tetragonal BaN2Ti (P4/nmm, #129) was studied in HSE, where its B<sub>0</sub> equals 110 GPa. MgCd<sub>2</sub>SSe<sub>2</sub> (Cmc2<sub>1</sub>, No. 36) was studied in GGA-PBEsol, where its B<sub>0</sub> equals 53 GPa. La<sub>4</sub>Cu<sub>2</sub>AuGe (Pmm2, No. 25) was studied in MACE-MPA-0 (machine-learned potential), where its B<sub>0</sub> equals 45 GPa. Co2TaSi3 (P-4m2) was studied in HSE, where its B<sub>0</sub> equals 203 GPa. Within GGA-PBEsol, Ca3SnGe2Te6 (P1) is found to have a B<sub>0</sub> of 36 GPa. Within PET-OMAD-S (machine-learned potential), Mg4Pt2InAl (P-6m2) is found to have a B<sub>0</sub> of 90 GPa. SbNO (I2<sub>1</sub>2<sub>1</sub>2<sub>1</sub>, No. 24) was studied in r²SCAN, where its B<sub>0</sub> equals 24 GPa. Within GGA-PBEsol, PdCuIn2 (Fm-3m) is found to have a B<sub>0</sub> of 115 GPa.